amorphous InGaZnO4 of low density (5.24 g/cm³), Zn atom (bonded to 3 O; to 4 O without the defect; 2.92 Å from the defect) at an O vacancy holding one H (charge +1; as H on metal; the missing O was bonded to 1 In and 2 Zn; nearest metals Zn at 1.8 Å, In at 2.2 Å, Zn at 2.9 Å, Ga at 3.1 Å and Ga at 3.2 Å) by DFT-r2SCAN (remark: such values missed their lab check; a learned potential made the glass) -> ⁶⁷Zn quadrupolar coupling constant C_Q 52.9 MHz, EFG tensor asymmetry 0.16